{"compound": "Ba4N2HBr(11-20) surface", "space_group": "R-3m", "system": "4.0 Å thick film", "method": "r2SCAN+D3(BJ)-ATM", "E_surf [J/m^2]": 0.36}
{"compound": "Mg2Zn4SeS4Te", "space_group": "Cm", "method": "r2SCAN", "V/N [A^3/atom]": 22.5}
{"compound": "ScTaCo2Bi2", "space_group": "Pmn21", "system": "(010) surface, 8.6 Å film", "method": "PBEsol", "ionization potential [eV]": 4.23}
{"compound": "HgTl", "system": "thin film exposing the (110) face, ≈11-Å-thick layer", "method": "HSE06", "remark": "doubtful", "work function φ [eV]": 3.75}
{"compound": "Nb2MoZn", "space_group": "P4/mmm", "system": "(110) surface, 9.2 Å film", "method": "r2SCAN", "E_surf [J/m^2]": 2.31}
{"compound": "AsPTe3", "space_group": "C2/m", "method": "rVV10", "bulk modulus [GPa]": 38}
{"compound": "Y5Ir2Sb", "space_group": "Fmmm", "system": "neutral antisite Ir on the Sb sublattice, periodic cell with 32 atoms", "method": "r2SCAN", "mean outward relaxation of the nearest neighbours around the defect [angstrom]": -0.104, "maximum host-atom displacement [angstrom]": 0.203}
{"compound": "In4Ga2AlAs7", "space_group": "R3m", "system": "neutral In vacancy defect (site 3 of 4), periodic cell with 56 atoms", "method": "r2SCAN", "mean outward relaxation of the nearest neighbours around the defect [angstrom]": -0.332, "maximum host-atom displacement [angstrom]": 0.398}
{"compound": "Pd2Ag5", "space_group": "P-1", "system": "neutral Ag vacancy (next to 8 Ag and 4 Pd), 28-atom cell", "method": "r2SCAN+SOC", "electronic DOS in a window of about ±0.4 eV centered on the Fermi energy [states/eV per atom]": 0.274}
{"compound": "Pb7GaSn", "space_group": "P312", "method": "optB86b-vdW", "V/N [A^3/atom]": 29.3}
{"compound": "Sc3RhCu2", "system": "thin film exposing the (10-10) face, ~8 Å slab cut parallel to the {211} planes of the cubic parent structure", "method": "PBEsol", "electronic DOS in a window of about ±0.2 eV centered on the Fermi energy [states/eV per atom]": 0.853}
{"compound": "CsTiTe2", "space_group": "C2/c", "method": "r2SCAN", "V/N [A^3/atom]": 42.8}
{"compound": "Cr3Si-type triniobium aluminide", "method": "r2SCAN", "electronic DOS in a window of about ±0.4 eV centered on the Fermi energy [states/eV per atom]": 1.221}
{"compound": "ScFe2Al4", "space_group": "I4/mmm", "system": "Ge incorporated on the Al sublattice, on 1 of 16 sublattice sites", "method": "r2SCAN", "electronic DOS in a window of about ±0.4 eV centered on the Fermi energy [states/eV per atom]": 0.497, "spin polarization ratio near the Fermi energy [%]": -15.11, "total magnetic moment per cell [Bohr magnetons]": 16.48, "maximum local spin moment [Bohr magnetons]": 2.332}
{"compound": "Ba3SnTe4", "space_group": "Pmm2", "method": "PET-OMAD-S (machine-learned potential)", "V/N [A^3/atom]": 39.9}
{"compound": "Ca2ZnGa6(110) surface", "space_group": "C2/m", "system": "5.0 Å thick film", "method": "r2SCAN+D3(BJ)", "work function φ [eV]": 2.76}
{"compound": "MgZnO2(100) surface", "space_group": "P-4m2", "system": "11.3 Å thick film", "method": "HSE06", "conduction band minimum below the vacuum level [eV]": 3.04}
{"compound": "BaGaGe", "space_group": "P6_3/mmc", "system": "Ca incorporated on the Ba sublattice (site 2 of 2), on 1 of 12 sublattice sites", "method": "r2SCAN", "unit cell dimension a [angstrom]": 4.323, "unit-cell edge length c [angstrom]": 20.39, "avg. dopant–NN distance (12 neighbors) [angstrom]": 3.475, "relative change in volume per atom [%]": -1.520}
{"compound": "HfSnGe2O8", "space_group": "Imm2", "system": "(010) surface, 9.9 Å film", "method": "PBEsol", "ionization potential [eV]": 7.05}
{"compound": "WRu3(100) surface", "space_group": "I4/mmm", "system": "9.5 Å thick film", "method": "HSE12", "work function φ [eV]": 4.66}
{"compound": "InAl3Ga2PAs5", "space_group": "Cm", "method": "PET-OMat-S (machine-learned potential)", "bulk modulus [GPa]": 63}
{"compound": "Pd5Ag", "space_group": "Cmmm", "method": "r2SCAN", "calculated E_g [eV]": 0.00}
{"compound": "Cu4GaP10", "space_group": "R3m", "system": "Co incorporated on the Cu sublattice (6-fold site), on 1 of 8 sublattice sites", "method": "PET-OMat-S (machine-learned potential)", "substitutional energy [eV]": 0.35}
{"compound": "Ge2Si5C(010) surface", "space_group": "Cm", "system": "7.3 Å thick film", "method": "r2SCAN", "mean distance to the closest neighbouring atom [angstrom]": 2.114, "separation of the film's two opposite outermost atomic planes [angstrom]": 6.706, "shortest interatomic distance [angstrom]": 1.782}